Simulation summary

Task: estimate the r2SCAN+rVV10 result for a shorted MIM capacitor with a wurtzite AlN(0001) dielectric and Pt(111) electrodes (8 cation planes thick, fcc Pt strained to fit the film, abrupt single-domain model, with 1/3 N removed for each outermost cation at its top interface, polarized away from the top interface, planes counted from the interface that the polarization points away from) (remark: not checked against measurements; an electrode reconstructed).
Answer: layer-averaged cation Bader charge (cation layer 7) 2.40 e and layer-averaged cation Bader charge (cation layer 8) 2.35 e

Task: estimate the r2SCAN+rVV10 result for a shorted thin-film capacitor of wurtzite-structured Al₀.₆₇Sc₀.₃₃N(0001) with Ti-terminated TiN(111) as top and bottom electrodes (8 cation planes thick, ordered alloy with zigzag chains of the rarer cation, rock-salt TiN strained to fit the film, abrupt single-domain model, with W in place of the metal of the electrode's first plane at its top interface, polarized away from the top interface, planes counted from the interface that the polarization points away from) (remark: not checked against measurements; the electrode is strained by up to 5.6%; an electrode reconstructed).
Answer: layer-averaged cation Bader charge (cation layer 7) 2.22 e and layer-averaged cation Bader charge (cation layer 8) 1.71 e